{"formula": "BeZn5SSe5", "sg": "Pm, No. 6", "xc": "B1WC", "calculated electronic band gap [eV]": 2.6}
{"formula": "CsAlS2", "sg": "Ama2, No. 40", "xc": "HSE06 hybrid DFT", "calculated electronic band gap [eV]": 4.3}